Calculated properties

Formula & System & Method & Remark & Result \\
\hline
amorphous gallium-zinc oxide (1:1 Ga:Zn) & O atom (bonded to 1 Ga and 2 Zn; 1.69 Å from the defect) at interstitial H (charge -1; as a hydroxyl; nearest metals Zn at 2.6 Å, Ga at 2.6 Å, Zn at 2.7 Å, Zn at 2.8 Å and Ga at 2.9 Å) & HSE06 on r2SCAN geometries & such values missed their lab check; a learned potential made the glass; metals trap two of the electrons; the sign means little, as η is near 1 & quadrupole coupling C_Q of ¹⁷O -3.25 MHz \\
amorphous indium-zinc oxide (2:1 In:Zn) & O atom (bonded to 2 In and 2 Zn at 2.00 to 2.22 Å), pristine, quenched model 4 & LAK on r2SCAN geometries & such values missed their lab check; a learned potential made the glass & quadrupole coupling C_Q of ¹⁷O 1.75 MHz \\
amorphous Ga2O3 & O atom (bonded to 4 Ga; 2.77 Å from the defect) at interstitial H (charge -1; as H on metal; nearest metals Ga at 1.6 Å, Ga at 2.8 Å, Ga at 2.9 Å, Ga at 3.0 Å and Ga at 3.2 Å) & LAK on r2SCAN geometries & such values missed their lab check; a learned potential made the glass; usually not the lowest form at this charge & quadrupole coupling C_Q of ¹⁷O 1.70 MHz \\
amorphous In-Ga oxide (In:Ga = 2:1) & O atom (bonded to 1 In and 2 Ga; 3.15 Å from the defect) at an O vacancy (charge +2; the missing O was bonded to 2 In and 1 Ga; nearest metals Ga at 1.9 Å, In at 2.5 Å, In at 2.8 Å, In at 3.2 Å and In at 3.6 Å) & LAK on r2SCAN geometries & such values missed their lab check; a learned potential made the glass; includes a lasting rearrangement of the glass & quadrupole coupling C_Q of ¹⁷O 5.40 MHz \\
a-InGaZnO (In:Ga:Zn = 5:1:6) & O atom (bonded to 2 In and 1 Zn; 3.00 Å from the defect) at interstitial H (charge -1; as a hydroxyl; nearest metals Zn at 2.6 Å, In at 2.7 Å, Ga at 2.8 Å, Zn at 2.8 Å and In at 2.8 Å) & r2SCAN & such values missed their lab check; a learned potential made the glass; it may ionize in a larger cell; metals trap two of the electrons, and in HSE06 such forms are almost never as stable as charge +1 & quadrupole coupling C_Q of ¹⁷O 3.06 MHz; field-gradient asymmetry η 0.69 \\
a-InGaZnO (In:Ga:Zn = 2:1:3) & O atom (bonded to 4 In; 2.90 Å from the defect) at interstitial H (charge -1; as H on metal; nearest metals Zn at 1.7 Å, In at 1.8 Å, Zn at 2.7 Å, Zn at 2.8 Å and Zn at 3.0 Å) & r2SCAN & such values missed their lab check; a learned potential made the glass; usually not the lowest form at this charge; includes a lasting rearrangement of the glass & quadrupole coupling C_Q of ¹⁷O 1.85 MHz; field-gradient asymmetry η 0.72 \\
a-InGaZnO (In:Ga:Zn = 1:2:1) & O atom (bonded to 1 In and 2 Ga; 2.92 Å from the defect) at an O vacancy with one H 3.5 Å away (charge -1; as H on metal; the missing O was bonded to 1 In and 2 Ga; the metals nearest to the vacant site are In at 1.5 Å, Ga at 1.7 Å, In at 2.6 Å, Ga at 2.9 Å and Ga at 3.2 Å) & HSE06 on r2SCAN geometries & such values missed their lab check; a learned potential made the glass; metals trap two of the electrons, and in HSE06 such forms are almost never as stable as charge +1 & quadrupole coupling C_Q of ¹⁷O 6.18 MHz \\
amorphous Ga-Zn oxide (Ga:Zn = 5:1) & O atom (bonded to 3 Ga; 2.91 Å from the defect) at an O vacancy (charge 0; the missing O was bonded to 3 Ga; nearest metals Ga at 1.5 Å, Ga at 1.6 Å, Ga at 2.8 Å, Ga at 3.1 Å and Ga at 3.7 Å) & r2SCAN & such values missed their lab check; a learned potential made the glass & quadrupole coupling C_Q of ¹⁷O 6.22 MHz; field-gradient asymmetry η 0.27 \\
amorphous In-Ga oxide (In:Ga = 1:1) & O atom (bonded to 4 Ga; 2.84 Å from the defect) at an O vacancy holding one H (charge +1; as H on metal; the missing O was bonded to 1 In and 2 Ga; nearest metals Ga at 1.9 Å, Ga at 1.9 Å, In at 2.4 Å, In at 3.4 Å and Ga at 3.5 Å) & HSE06 on r2SCAN geometries & such values missed their lab check; a learned potential made the glass & quadrupole coupling C_Q of ¹⁷O 4.05 MHz \\
amorphous indium-zinc oxide (5:1 In:Zn) & O atom (bonded to 2 In and 2 Zn; 3.76 Å from the defect) at interstitial H (charge -1; as a hydroxyl; nearest metals Zn at 2.4 Å, In at 2.6 Å, In at 2.6 Å, In at 2.7 Å and In at 2.9 Å) & LAK on r2SCAN geometries & such values missed their lab check; a learned potential made the glass; metals trap two of the electrons, and in HSE06 such forms are almost never as stable as charge +1; includes a lasting rearrangement of the glass & quadrupole coupling C_Q of ¹⁷O 2.35 MHz \\
amorphous indium-gallium oxide (3:1 In:Ga) & O atom (bonded to 2 In and 1 Ga; 3.42 Å from the defect) at interstitial H (charge +1; as a hydroxyl; nearest metals In at 2.5 Å, In at 2.7 Å, In at 2.9 Å, In at 3.0 Å and In at 3.1 Å) & HSE06 on r2SCAN geometries & such values missed their lab check; a learned potential made the glass & quadrupole coupling C_Q of ¹⁷O 4.70 MHz \\
amorphous indium-gallium oxide (1:5 In:Ga) & O atom (bonded to 1 In and 3 Ga; to 2 In and 2 Ga without the defect; 2.50 Å from the defect) at an O vacancy (charge +2; the missing O was bonded to 1 In and 2 Ga; nearest metals In at 2.3 Å, Ga at 2.5 Å, Ga at 2.9 Å, Ga at 3.1 Å and Ga at 3.3 Å) & LAK on r2SCAN geometries & such values missed their lab check; a learned potential made the glass; includes a lasting rearrangement of the glass & quadrupole coupling C_Q of ¹⁷O 1.89 MHz \\